Simulation summary

At the PBEsol level, GaAlZn₄O₇ (space group #194) shows a volume of 11.0 Å³ per atom. At the MACE-MPA-0 (machine-learned potential) level, Mn₃V (space group #221) (remark: without LO-TO splitting) shows a top optical phonon of 175 cm⁻¹. At the AM05 level, Hf₂C (space group #164) shows an elastic Debye temperature of 308.3 K. According to LDA, C₂₂H₁₂N₂O₂S (space group #2) (pressurized to 3 GPa) has a computed smallest direct gap of 0.604 eV. According to SCAN, monoclinic barium bismuthate (space group #12) (uniaxially strained by +3% along [001]) has a computed band gap of 0.20 eV. According to LDA, NbV4Rh (space group F-43m) (+1.5% uniaxial strain along [001]) has a density of states within about 0.2 eV of the Fermi level of 1.239 states/eV per atom, an energy relative to the unstrained cell of 1.702 meV/atom and a uniaxial stress, positive in tension of 2.648 GPa. According to PBEsol, AgCdHgBSe4 (space group I-4) (+3% uniaxial strain along [100], other dimensions held) has an energy relative to the unstrained cell of 4.967 meV/atom and a uniaxial stress, positive in tension of 2.301 GPa. According to WC, MoN (molybdenum mononitride) (space group #216) (remark: doubtful: it includes the strain energy of another functional's geometry) has an energy relative to the P63/mmc structure of 387.4 meV/atom. At the r²SCAN level, CrZr₆Sb₂ (space group #189) (-1.5% uniaxial deformation along [1-100], cell otherwise fixed) shows a mean distance to the nearest neighbour of 2.821 Å, a shortest distance from Cr to its first shell of neighbours of 2.592 Å and a longest distance from Cr to its first shell of neighbours of 2.629 Å. According to MACE-MPA-0 (machine-learned potential), Ti₂N₂S (space group #164) has an elastic constant C44 of 67.37 GPa, a Poisson's ratio (Hill average) of 0.332, a longitudinal speed of sound in a polycrystal of 7.061 km/s, a transverse speed of sound in a polycrystal of 3.540 km/s and an elastic Debye temperature of 512.9 K. According to HSE06+D3(BJ), CuAsO₄ (space group #12) has a computed band gap of 2.02 eV. According to QSGW, BiLiBa (space group #194) (shear strain of +5.4% between the [0001] and [1-100] directions) has a computed smallest direct gap of 1.143 eV. At the rVV10 level, CoMn₂Ge (space group #123) (+1.5% equibiaxial strain in (001)) shows a volume of 12.4 Å³ per atom. At the optPBE-vdW level, Al₃Np (space group #221) shows a net moment of 0.00 μB per atom. According to r2SCAN+SOC, Ti3PbO (space group Pm-3m) has a net moment of 0.81 μB per atom. At the PBEsol level, RuCs₂Cl₅Br (space group #107) (uniaxially strained by -1.5% along [100]) shows a density of states within about 0.2 eV of the Fermi level of 0.726 states/eV per atom, a spin polarisation near the Fermi level of -99.99 %, a largest spin moment on one atom of 1.215 μB, an energy relative to the unstrained cell of 0.361 meV/atom and a uniaxial stress, positive in tension of -0.287 GPa. At the WC level, Li4Zn3 (space group P6/mmm) shows a lowest optical phonon at the zone centre (negative if imaginary) of 78.01 cm⁻¹. At the rev-vdW-DF2 level, VSCl (space group #12) (uniaxially strained by -2.4% along [010]) (remark: doubtful: the average over energy may be far from the value at the Fermi level itself, and can even change the other way) shows a density of states within about 0.2 eV of the Fermi level of 0.683 states/eV per atom. According to HSE06, InNiAuAg (space group #156) has an elastic Debye temperature of 194.3 K. According to LDA, Co2NiRuAl4 (space group Pmm2) (remark: doubtful: it includes the strain energy of another functional's geometry) has an energy of formation of -0.69 eV per atom. At the rev-vdW-DF2 level, ZnB₂C₈N₈ (zinc tetracyanoborate) (space group #164) shows a bulk modulus of 21 GPa. According to HSE06, BaPO₃ (space group #225) has a computed smallest direct gap of 3.218 eV. According to r²SCAN, monoclinic HfO2 (space group P21/c) (+4.5% shear strain between [010] and [001]) (remark: doubtful) has a hole mass (harmonic mean over directions) of 2.636 m_e. According to PBEsol, ordered Sc₀.₅Ga₀.₂₅Al₀.₂₅N (space group #99) (remark: doubtful: the gap is so narrow that the bands may be inverted) has a mean electron mass of 0.22 electron masses.